First-principles data

According to r2SCAN ΔSCF on r2SCAN+rVV10 geometries, a surface Al atom (bonded to F and 3 O; 1.6 Å below the adsorbate-free surface's top heavy atom) beside intact adsorbed HCl on amorphous Al2O3 surface with F at an areal density of 7.2 atoms/nm² (coverage 0.90 per nm²) (remark: its lab check passed, but had no case like this; one small patch, and a learned potential made the glass; the surface is metastable, as it has a lower form; a bond of the surface opens) has a XPS chemical shift of Al 2p3/2 from the substrate component of -0.16 eV, an initial-state term of ΔE_B(Al 2p3/2) relative to the substrate line of -0.62 eV and a final-state contribution to the Al 2p3/2 core-level shift relative to the substrate peak of 0.46 eV.